compound  space group  case  method  electron work function [eV]
Mo2Re2H3  P-3m1  (10-10) surface  r2SCAN  4.62
CsCl-type iron monosilicide  -  (221)-oriented surface, ISPIN = 1  r2SCAN  4.68
Ba2Fe3IrAs4  C222  (010) surface, no spin  PBEsol  1.39
C3 Ta1 V5  C2/m  (010)-oriented surface  r2SCAN  3.46
N6 Nb3 V2  P6_3/mcm  (10-13)-oriented surface  r2SCAN  3.96
niccolite (nickel monoarsenide)  -  (11-20)-oriented surface, ISPIN = 1  r2SCAN  4.93
Na1 Ni4 O8  C2/m  (10-1)-oriented surface  r2SCAN  5.66
In1 Sb1 Sn3  Imma  (013)-oriented surface  r2SCAN+rVV10  4.54
Ba3Ni2O6  I4/mmm  (001) surface  r2SCAN  3.35
Co1 Fe1 Ga1 Nb1  F-43m  (210)-oriented surface  r2SCAN  4.16
CoNiB  Pnma  (112) surface  r2SCAN  5.03
manganese ditelluride  Pnnm  (110)-oriented surface  r2SCAN  5.36